DFT results

Y2AuPd3 in P4mm, tetragonal, [100] axis strained uniaxially by +1.5%; DFT-PBEsol (remark: doubtful); density of states within about 0.2 eV of the Fermi level: 0.444 states/eV per atom
Pt8Li in I4/mmm, tetragonal; DFT-HSE06; formation energy: -0.2 eV per atom
LiNbRhGa in F-43m; RPA@r2SCAN; formation energy: -0.5 eV per atom
ordered Ca2AsCl0.5I0.5 in R-3m, rhombohedral; DFT-r2SCAN; formation energy: -1.8 eV per atom
dimorphite (tetraarsenic trisulfide) in Pnma, orthorhombic, P = 1.5 GPa; HSE06+D3; computed band gap: 2.6 eV
pyrite-type platinum dioxide, +2.4% biaxial strain parallel to (111); DFT-r2SCAN; volume: 10 Å³ per atom
CoPt3 in P4/nmm, tetragonal; PET-OMat-S (machine-learned potential); elastic constant C44: 73.16 GPa; Poisson's ratio (Hill average): 0.366; longitudinal speed of sound in a polycrystal: 4.087 km/s; transverse speed of sound in a polycrystal: 1.878 km/s; elastic Debye temperature: 258.3 K
BiAsSb2S3Te3 in Pm, monoclinic, constrained to the ScBiSb2S3Te3 lattice; MN12-SX; computed band gap: 0.4 eV